Calculated properties

With PBEsol with a finer k-mesh on r2SCAN+rVV10 geometries, we obtain for a zero-bias junction of FE Hf0.5Zr0.5O2(001) (Pca2_1) with Ti-terminated TiN(111) on both sides (8 cation planes thick, ordered alloy, at -1% biaxial strain, rock-salt TiN strained to fit the film, abrupt single-domain model, polarization counted from cubic fluorite) (remark: the same calculation in HSE06 missed its lab check) an n-type Schottky barrier with polarisation pointing towards the interface of 0.86 eV. Calculations on a short-circuited CoAl/PbZr0.5Ti0.5O3/CoAl (001) heterostructure with Co-terminated CoAl and with PbZr0.5Ti0.5O3 in the tetragonal P4mm phase (17 cation planes thick, ending in (Zr,Ti)O2, ordered alloy, CsCl-type CoAl strained to fit the film, abrupt single-domain model) with HSE06 band edges on the r2SCAN+rVV10 line-up (remark: this method missed its lab check; sensitive to spin; a band edge is near the Fermi level in r2SCAN+rVV10, so carriers may spill into the film) yield a Φ_n (P pointing away from the interface) of 1.71 eV, an n-type Schottky barrier with polarisation pointing towards the interface of 0.40 eV, a hole Schottky barrier height with polarization pointing away from the interface of 1.84 eV and a p-type Schottky barrier with polarisation pointing towards the interface of 3.15 eV. Calculations on a shorted capacitor of wurtzite Al0.67Sc0.33N (0001) between Ti-ended TiN(111) electrodes (8 cation planes thick, ordered alloy with zigzag chains of the rarer cation, rock-salt TiN strained to fit the film, single domain, with Ga in place of all the outermost cations at its top interface, polarized away from the top interface) with RPBE on r2SCAN+rVV10 geometries (remark: the same calculation in HSE06 missed its lab check; the electrode is strained by up to 5.6%; an interface reacted; carriers spilled into the film in r2SCAN+rVV10, so barriers and fields reflect a pinned band edge, not the interface) yield a Φ_n (P pointing away from the interface) of -0.72 eV, an n-type Schottky barrier with polarisation pointing towards the interface of 1.74 eV, a hole Schottky barrier height with polarization pointing away from the interface of 3.98 eV and a p-type Schottky barrier with polarisation pointing towards the interface of 1.52 eV. With PBEsol on r2SCAN+rVV10 geometries, we obtain for a shorted FeCAP made of (001)-oriented Pca21 HfO2 and W(110) electrodes (8 cation planes thick, bcc W strained to fit the film, abrupt single-domain model, polarization counted from cubic fluorite, with 1 O removed for each outermost cation at its top interface, polarized away from the top interface) (remark: the same calculation in HSE06 missed its lab check) a Φ_n (P pointing away from the interface) of 1.45 eV, an n-type Schottky barrier with polarisation pointing towards the interface of 2.06 eV, a hole Schottky barrier height with polarization pointing away from the interface of 2.97 eV and a p-type Schottky barrier with polarisation pointing towards the interface of 2.36 eV. Calculations on a shorted capacitor of polar (Pca21) Hf0.5Zr0.5O2 (001) between Si-ended CoSi2(001) electrodes (8 cation planes thick, ordered alloy, fluorite-type CoSi2 strained to fit the film, abrupt single-domain model, polarization counted from cubic fluorite, with 1/2 O removed and 1/2 N added for each outermost cation at its top interface, polarized away from the top interface) with PBEsol with a finer k-mesh on r2SCAN+rVV10 geometries (remark: the same calculation in HSE06 missed its lab check; the electrode is strained by up to 5.1%) yield a Φ_n (P pointing away from the interface) of 1.25 eV, an n-type Schottky barrier with polarisation pointing towards the interface of 1.30 eV, a hole Schottky barrier height with polarization pointing away from the interface of 2.76 eV and a p-type Schottky barrier with polarisation pointing towards the interface of 2.71 eV.